orthorhombic SbICl2 (Pnma, no. 62) by HSE06+D3 => net magnetic moment 0.00 μB/atom
2H-tin disulfide (P-3m1, no. 164), bands: hse06, direction: fastest, kelvin: 300, field: 100, length: 50 by ensemble Monte Carlo (on r2SCAN's valleys corrected by HSE06) => maximum drift velocity of electrons 0.97 10⁷ cm/s, field at which electrons reach 90% of their maximum velocity 190 kV/cm, fall of the electrons' velocity between the field of its maximum and twice that field 13 %, drift velocity of electrons at 100 kV/cm 0.64 10⁷ cm/s, mean energy of electrons at 100 kV/cm 0.057 eV, mean velocity of electrons over their first 50 nm at 100 kV/cm 0.62 10⁷ cm/s
rhombohedral Ge13Te10S3 (R3, no. 146) by r2SCAN+rVV10 => density 5.69 g/cm³, energy above competing phases 61 meV/atom, cohesive energy 3.41 eV/atom
Ba2CdAsP (Cmc21) by r2SCAN+rVV10 => lattice thermal conductivity along a at 300 K by the Boltzmann equation in r2SCAN 2.42 W/(m K), lattice thermal conductivity along b at 300 K by the Boltzmann equation in r2SCAN 1.16 W/(m K), lattice thermal conductivity along c at 300 K by the Boltzmann equation in r2SCAN 1.67 W/(m K), free path beyond which half of the heat is carried at 300 K by the Boltzmann equation in r2SCAN 36.7 nm, mean lattice thermal conductivity with one isotope of each element at 300 K by the Boltzmann equation in r2SCAN 1.76 W/(m K), share of the heat-carrying phonons' scattering that is by four-phonon collisions at 300 K by the Boltzmann equation in r2SCAN 5.8 %
(103) tetragonal ErScZr2Ru4 surface (P4/mmm, no. 123) by r2SCAN => surface energy 2.31 J/m2
orthorhombic GeF4 (germanium tetrafluoride) (Cmce, no. 64) by optB86b-vdW => density 4.04 g/cm³; vs measured: GeF4 (phase not stated): density = 3.148 g/cm³ (78 K)
monoclinic ordered Hg0.25Zn0.75Sb2 (P21, no. 4), temperature: 300 by r2SCAN+rVV10 => lattice thermal conductivity in its best direction at 300 K by the Boltzmann equation in r2SCAN 2.69 W/(m K), mean lattice thermal conductivity with one isotope of each element at 300 K by the Boltzmann equation in r2SCAN 2.55 W/(m K), share of the heat-carrying phonons' scattering that is by four-phonon collisions at 300 K by the Boltzmann equation in r2SCAN 13.6 %, free path beyond which half of the heat is carried at 300 K by the Boltzmann equation in r2SCAN 193.6 nm, lattice thermal conductivity along a at 300 K by the Boltzmann equation in r2SCAN 2.64 W/(m K), lattice thermal conductivity along b at 300 K by the Boltzmann equation in r2SCAN 2.69 W/(m K)
full-Heusler Fe2TiSn by r2SCAN => largest atomic moment 2.19 μB, magnetisation 0.00 T, size of the spin polarisation at Fermi level 0.00 %
(NO)(B2F7) (P1), (100) surface by r2SCAN+rVV10 (remark: perhaps lowered by a distortion) => surface energy 0.52 J/m2
B4 magnesium oxide by a switching path (energies and Berry phases in r2SCAN) => ideal switching field 21.9 MV/cm
TeSe2O6 (P21) by r2SCAN+rVV10 => formation energy -0.87 eV/atom
(121) orthorhombic Mn2FeB4 surface (Immm, no. 71) by r2SCAN => work function 4.80 eV